Simulation summary

crystal  case  functional  remark  post-adsorption work function φ [eV]
pristine ruthenium (0001) substrate  reacted MeSO3H (split into CH3O2S (on Ru) and OH (on Ru)), surface concentration Γ = 0.99 nm⁻²  r2SCAN on r2SCAN+rVV10 geometries  other products may be lower  4.13
pristine iridium (111) substrate  intact adsorbed TiF4, surface concentration Γ = 0.98 nm⁻²  r2SCAN on r2SCAN+rVV10 geometries  -  6.23